First-principles data

With DFT (r2SCAN), we obtain for CuTa₃S₆ in P6₃22, No. 182 a magnetic moment per atom of 0.00 μ_B/atom. Calculations on Rb₇Al₆Si₆ in Fmmm, No. 69 with DFT (PBEsol) yield a magnetic moment per atom of 0.00 μ_B/atom. With r2SCAN+rVV10, we obtain for BiSbTe₃ in P2/m, No. 10 a magnetic moment per atom of 0.00 μ_B/atom. Calculations on Zr₉Sn₄C₆ in R3̄m, No. 166 with DFT (r2SCAN) yield a magnetic moment per atom of 0.00 μ_B/atom. With r2SCANh, we obtain for Sr₈AuSn₇O₂₄ in P1̄, No. 2 a magnetic moment per atom of 0.00 μ_B/atom. With DFT (PBEsol), we obtain for rock-salt ThN in Fm3̄m, No. 225 a magnetic moment per atom of 0.00 μ_B/atom. Calculations on Sc₂Ti₆N₇ in Fm3̄m, No. 225 with DFT (r2SCAN) yield a magnetic moment per atom of 0.00 μ_B/atom. With DFT (r2SCAN), we obtain for Ir2Te3 in R-3c a magnetic moment per atom of 0.00 μ_B/atom. With DFT (r2SCAN), we obtain for Sr₃Mg₄Sn₄ in Immm, No. 71 a magnetic moment per atom of 0.00 μ_B/atom. With r2SCAN+rVV10, we obtain for Li₃SiTe₃ in P3̄, No. 147 a magnetic moment per atom of 0.00 μ_B/atom. With DFT (r2SCAN), we obtain for SmRh₂Ge₂ in I4/mmm, No. 139 (remark: 4f moments left out) a magnetic moment per atom of 0.00 μ_B/atom. Calculations on SrCuAu in P6₃/mmc, No. 194 with DFT (r2SCAN) yield a magnetic moment per atom of 0.00 μ_B/atom.